MgGeP2 in R-3m / SevenNet-l3i5 (machine-learned potential) / heat of formation -0.12 eV/atom
PdCuSnSb in P3m1 / DFT (PBE) / heat of formation -0.17 eV/atom
W3Ag in Pm-3m / DFT (r2SCAN) / heat of formation 0.58 eV/atom
TiTa2C3 in I4/mmm / DFT (PBEsol) / heat of formation -0.81 eV/atom
RuIrCuAl in P4mm / DFT (r2SCAN) / heat of formation -0.21 eV/atom
InCu2Sn in P-6m2 / PET-OMat-S (machine-learned potential) / heat of formation -0.01 eV/atom
wurtzite AlN in P63mc / DFT (LDA) (remark: doubtful: it includes the strain energy of another functional's geometry) / heat of formation -1.78 eV/atom [expt.: formation enthalpy = -318 kJ/mol (hexagonal, 298.15 K)]
Ca4Se3O in Pm-3m / DFT (LDA) / heat of formation -2.15 eV/atom
HfWC in P3m1 / SevenNet-0 (machine-learned potential) / heat of formation -0.45 eV/atom
ZrHf3N4 in Pm-3m / PW91 / heat of formation -1.80 eV/atom
D019 Ti3In in P63/mmc / DFT (PBEsol) / heat of formation -0.17 eV/atom
TiNb2N3 in P-6m2 / DFT (PBEsol) / heat of formation -1.42 eV/atom
TiAl2B6 in R-3m / PET-OMAD-S (machine-learned potential) / heat of formation -0.38 eV/atom
rutile SnO2 in P42/mnm, input structure in space group 58, Pnnm / DFT (PBEsol) / heat of formation -1.75 eV/atom [expt.: formation enthalpy = -577.6 kJ/mol (tetragonal, 298.15 K)]
YScAlN3 in P3m1 / LAK / heat of formation -1.60 eV/atom
NbMo3 in P4/mmm / PET-OMat-S (machine-learned potential) / heat of formation -0.07 eV/atom
HfTa2C3 in P-3m1 / DFT (LDA) (remark: doubtful: it includes the strain energy of another functional's geometry) / heat of formation -0.83 eV/atom
RuRh in P-3m1 / DFT (LDA) / heat of formation -0.01 eV/atom
TiSiC2 in R3m / DFT (PBEsol) / heat of formation -0.09 eV/atom
La3YN in Pm-3m / DFT (PBEsol) / heat of formation -0.53 eV/atom
NaAlSi in F-43m / DFT (PBEsol) / heat of formation 0.09 eV/atom
Mo2CSi in P-6m2 / DFT (PBE) / heat of formation -0.12 eV/atom
Li2CuP in P63/mmc / PET-OMAD-S (machine-learned potential) / heat of formation -0.58 eV/atom
wurtzite CdSe in P63mc / DFT (PBEsol) / heat of formation -0.56 eV/atom [expt.: formation enthalpy = -143.1 kJ/mol (α, 298.15 K, selected value from second and third law evaluations, vapour pressure and EMF)]